First-principles data

MgVRhIr (space group No. 216)
functional: r2SCAN meta-GGA
volume-normalized absorption cross section of a small nanosphere in water (400–700 nm): 9.8 μm²/μm³
volume-normalized absorption cross section of a small nanosphere in water (700–1350 nm): 3.7 μm²/μm³

Mg3Pd3Zn2 (space group Immm)
functional: r2SCAN meta-GGA
volume-normalized absorption cross section of a small nanosphere in water (400–700 nm): 25 μm²/μm³
volume-normalized absorption cross section of a small nanosphere in water (700–1350 nm): 2.7 μm²/μm³

YRu (space group No. 194)
functional: r2SCAN meta-GGA
volume-normalized absorption cross section of a small nanosphere in water (400–700 nm): 9.8 μm²/μm³
volume-normalized absorption cross section of a small nanosphere in water (700–1350 nm): 4.8 μm²/μm³

CoPtSe₄ (space group No. 12)
functional: r2SCAN+rVV10
volume-normalized absorption cross section of a small nanosphere in water (400–700 nm): 14 μm²/μm³
volume-normalized absorption cross section of a small nanosphere in water (700–1350 nm): 5.5 μm²/μm³

Hf₄GaP (space group No. 97)
functional: r2SCAN meta-GGA
volume-normalized absorption cross section of a small nanosphere in water (400–700 nm): 14 μm²/μm³
volume-normalized absorption cross section of a small nanosphere in water (700–1350 nm): 5.5 μm²/μm³

ScCu₄Sn (space group No. 216)
functional: r2SCAN meta-GGA
volume-normalized absorption cross section of a small nanosphere in water (400–700 nm): 14 μm²/μm³
volume-normalized absorption cross section of a small nanosphere in water (700–1350 nm): 1.8 μm²/μm³

SrAu₂Sn₃ (space group No. 12)
functional: r2SCAN meta-GGA
volume-normalized absorption cross section of a small nanosphere in water (400–700 nm): 15 μm²/μm³
volume-normalized absorption cross section of a small nanosphere in water (700–1350 nm): 4.8 μm²/μm³

Y₄Ge₅Si₂ (space group No. 10)
functional: r2SCAN meta-GGA
volume-normalized absorption cross section of a small nanosphere in water (400–700 nm): 14 μm²/μm³
volume-normalized absorption cross section of a small nanosphere in water (700–1350 nm): 4.1 μm²/μm³

SrLaGa₃ (space group No. 63)
functional: r2SCAN meta-GGA
volume-normalized absorption cross section of a small nanosphere in water (400–700 nm): 17 μm²/μm³
volume-normalized absorption cross section of a small nanosphere in water (700–1350 nm): 6.0 μm²/μm³

CaMg₂Au₆ (space group No. 71)
functional: r2SCAN meta-GGA
volume-normalized absorption cross section of a small nanosphere in water (400–700 nm): 28 μm²/μm³
volume-normalized absorption cross section of a small nanosphere in water (700–1350 nm): 4.0 μm²/μm³

Sr₂Ni₃RhSn₄ (space group No. 115)
functional: r2SCAN meta-GGA
volume-normalized absorption cross section of a small nanosphere in water (400–700 nm): 28 μm²/μm³
volume-normalized absorption cross section of a small nanosphere in water (700–1350 nm): 5.8 μm²/μm³

La3Ni2Zn2Si4 (space group Immm)
functional: r2SCAN meta-GGA
volume-normalized absorption cross section of a small nanosphere in water (400–700 nm): 17 μm²/μm³
volume-normalized absorption cross section of a small nanosphere in water (700–1350 nm): 7.7 μm²/μm³

HgPd₂PtO₆ (space group No. 65)
functional: r2SCAN meta-GGA
volume-normalized absorption cross section of a small nanosphere in water (400–700 nm): 18 μm²/μm³
volume-normalized absorption cross section of a small nanosphere in water (700–1350 nm): 3.8 μm²/μm³

Y₂Cu₃ZnGe₄ (space group No. 115)
functional: r2SCAN meta-GGA
volume-normalized absorption cross section of a small nanosphere in water (400–700 nm): 13 μm²/μm³
volume-normalized absorption cross section of a small nanosphere in water (700–1350 nm): 5.3 μm²/μm³

LaPtCu (space group P-6m2)
functional: r2SCAN meta-GGA
volume-normalized absorption cross section of a small nanosphere in water (400–700 nm): 14 μm²/μm³
volume-normalized absorption cross section of a small nanosphere in water (700–1350 nm): 6.7 μm²/μm³

SrNiAgGe₂ (space group No. 119)
functional: r2SCAN meta-GGA
volume-normalized absorption cross section of a small nanosphere in water (400–700 nm): 18 μm²/μm³
volume-normalized absorption cross section of a small nanosphere in water (700–1350 nm): 11 μm²/μm³

Sc₂Co₃Pd (space group No. 194)
functional: r2SCAN meta-GGA
volume-normalized absorption cross section of a small nanosphere in water (400–700 nm): 14 μm²/μm³
volume-normalized absorption cross section of a small nanosphere in water (700–1350 nm): 4.6 μm²/μm³

BaMgIrZn₂ (space group No. 123)
functional: r2SCAN meta-GGA
volume-normalized absorption cross section of a small nanosphere in water (400–700 nm): 15 μm²/μm³
volume-normalized absorption cross section of a small nanosphere in water (700–1350 nm): 16 μm²/μm³

Sc₂NiSn₂ (space group No. 12)
functional: r2SCAN meta-GGA
volume-normalized absorption cross section of a small nanosphere in water (400–700 nm): 15 μm²/μm³
volume-normalized absorption cross section of a small nanosphere in water (700–1350 nm): 6.2 μm²/μm³

Ca₂Zn₆Si₃ (space group No. 189)
functional: r2SCAN meta-GGA
volume-normalized absorption cross section of a small nanosphere in water (400–700 nm): 7.5 μm²/μm³
volume-normalized absorption cross section of a small nanosphere in water (700–1350 nm): 4.8 μm²/μm³

SrRhGa₂ (space group No. 166)
functional: r2SCAN meta-GGA
volume-normalized absorption cross section of a small nanosphere in water (400–700 nm): 26 μm²/μm³
volume-normalized absorption cross section of a small nanosphere in water (700–1350 nm): 4.8 μm²/μm³

MnRh₃H₄ (space group No. 221)
functional: r2SCAN meta-GGA
volume-normalized absorption cross section of a small nanosphere in water (400–700 nm): 13 μm²/μm³
volume-normalized absorption cross section of a small nanosphere in water (700–1350 nm): 4.6 μm²/μm³

TiCrIrAl (space group No. 216)
functional: r2SCAN meta-GGA
volume-normalized absorption cross section of a small nanosphere in water (400–700 nm): 8.8 μm²/μm³
volume-normalized absorption cross section of a small nanosphere in water (700–1350 nm): 1.9 μm²/μm³

Zr4SnTe5 (space group C2/m)
functional: r2SCAN+rVV10
volume-normalized absorption cross section of a small nanosphere in water (400–700 nm): 16 μm²/μm³
volume-normalized absorption cross section of a small nanosphere in water (700–1350 nm): 7.4 μm²/μm³